crystal	symmetry	case	theory	surface energy per unit area [J/m^2]
MnSc6As2	#189	(10-10) surface plane, 6.2 Å thin film	PET-OMat-S (machine-learned potential)	0.9